{"compound": "Zn occupying Ni sites at a symmetric tilt boundary in CsCl-type NiAl (Σ = 5, boundary plane (310), tilt axis [001])", "system": "1.29 solute atoms per nm²", "method": "r²SCAN", "min. Zn-Ni interatomic distance, d_min [Å]": 2.31, "min. Zn-Al interatomic distance, d_min [Å]": 2.57, "GB expansion along the plane normal, referenced to the clean GB [Å]": 0.03}